Task: estimate the PBEsol result for the (10-10) surface of CoFe (space group R-3m, no. 166) (5.7-Å-thick slab).
Answer: mean distance to the nearest neighbour 2.379 Å, distance between the film's outermost nuclei 4.766 Å and shortest distance between two atoms 2.328 Å